## SrFe$_2$Se$_6$ (space group P-31m)
MS0 results
magnetic moment: 0.5 μB/atom